formula & symmetry & functional & elastic constant (C45) [GPa] & elastic constant (C46) [GPa] & elastic constant (C56) [GPa] \\
\hline
PtScF$_{6}$ & P$\bar{1}$, triclinic & r2SCAN & -2.6 & 6.9 & 21.0 \\